BN [F-43m], interstitial Zn, neutral by GGA-PBEsol (remark: from a small supercell, whose images affect the defect strongly) → nearest-neighbor Zn–N distance 1.79 angstrom, radial force constant of the shortest Zn–N pair 21.9 eV/Å², Zn–N distance to the 2nd nearest N atom 1.79 angstrom, k_stretch(Zn–N) for the 2nd closest N atom to Zn 20.4 eV/Å², Zn–N distance (3rd nearest N atom) 1.82 angstrom, spring constant for stretching between zinc and the 3rd closest nitrogen atom 18.4 eV/Å²